First-principles data

With ωB97M-V/SMD//B3LYP-D4, we obtain for Si-C bond oxidation in Si(OH)2F-CH3 (cluster model of a low-k organosilicate) by peracetic acid, aqueous phase (microsolvated by 3 additional H2O, c(etchant) = 1 mol/L, oxidation in multiple steps) (remark: this method missed its lab check) an electronic energy of the reactant complex relative to the separated reactants of -46.4 kJ/mol, an electronic energy of the first transition state relative to the separated reactants (Si-O forms and H transfer) of 7.3 kJ/mol, an electronic energy of the intermediate relative to the separated reactants (adduct) of -4.5 kJ/mol and an electronic energy of the product complex relative to the separated reactants of -387.6 kJ/mol.
With r2SCAN with half a core hole, we obtain for an O atom (neighbours Ga at 1.97 Å (which has 5 O), In at 2.17 Å (6 O), Ga at 2.18 Å (5 O), In at 2.19 Å (7 O)) in a-InGaO (In:Ga = 2:1) (defect-free, melt-quenched sample 5, broadened by 1 eV, energy scale aligned to the experimental peak of ZnO) (remark: not checked against measurements; a learned potential made the glass) a peak cross-section of the O K-edge absorption (1st of 4 peaks) of 1.15 Mb, a peak cross-section of the O K-edge absorption (2nd of 4 peaks) of 0.79 Mb, a peak cross-section of the O K-edge absorption (3rd of 4 peaks) of 0.83 Mb and a peak cross-section of the O K-edge absorption (4th of 4 peaks) of 0.79 Mb.
With optB86b-vdW on r2SCAN geometries, we obtain for vacancy-mediated cadmium diffusion in hafnium nitride (space group Fm-3m) (replacing hafnium, with a hafnium-site vacancy as its partner) (remark: not checked against measurements) a solute-vacancy binding energy (positive if they attract) of 0.04 eV.
Calculations on Rh migration by the vacancy mechanism in TaC (space group Fm-3m) (on C's site, paired with a vacancy of C, rich limits set by the pure elements or spontaneous vacancies, ignoring other compounds) with PBEsol on r2SCAN geometries (remark: the same calculation in r2SCAN missed its lab check; diffusion in real samples may be far faster) yield an activation energy of diffusion with equilibrium vacancies (Ta-rich) of 2.91 eV and an activation energy of diffusion with equilibrium vacancies (C-rich) of 3.34 eV.